{"formula": "diamond cubic Si", "sg": "Fd-3m", "case": "Bi on Si's site next to interstitial Si, charge 0, spin 1/2, about Cs symmetry, nucleus: Bi with 5 Si at 2.53 to 3.06 Å, part of the defect and with the most spin", "xc": "HSE06", "remark": "the isotropic part lacks core polarization", "principal ²⁰⁹Bi hyperfine value (smallest in size) [MHz]": 136, "principal ²⁰⁹Bi hyperfine value (middle in size) [MHz]": -1210, "principal ²⁰⁹Bi hyperfine value (largest in size) [MHz]": -1220}